First-principles data

rev-vdW-DF2 predicts that the reaction Rh(chd)* → Rh(cyclo[CH2CHCHCHCHCH])* + H* on Rh(111) (chd: 1,3-cyclohexadiene) (remark: this method missed its lab check) has a forward activation barrier from the adsorbed reactant of 0.58 eV.